First-principles data

PBE0 predicts that ordered HfSn0.5Ge0.5O4 in Cm, #8 has a calculated minimum direct band gap of 5.235 eV.
WC gives a two-dimensional (2D) nanosheet of tin(II) oxide a calculated minimum direct band gap of 2.760 eV.
HSE06@PBE predicts that ordered Hf0.8Zr0.2Se2 in P-3m1, #164 (biaxial ε_∥ = +2.4%, (0001) plane) has a calculated minimum direct band gap of 1.867 eV.
HSE06@PBE gives Sn3GeSi2N8 in Pm (+1% biaxial strain in the (100) plane) a calculated minimum direct band gap of 2.246 eV.
GW (G0W0@PBE) predicts that ordered Hf0.5Zr0.5O2 in P-4m2, #115 (biaxial ε_∥ = +3%, (100) plane) has a calculated minimum direct band gap of 5.900 eV.
GW (G0W0@PBE) predicts that BScN2 in P-4m2, #115 has a calculated minimum direct band gap of 1.802 eV.
PBE0 predicts that WMo2Si6 in C222, #21 (under uniaxial strain of -1.6% in the [001] direction) has a calculated minimum direct band gap of 1.669 eV.
HSE06@PBE predicts that α-MgCl2 in R-3m (+2.4% biaxial strain in the (0001) plane, other dimensions held) has a calculated minimum direct band gap of 6.655 eV. Experimentally, unstrained MgCl2 (R-3m) has a band gap of 9.2 eV.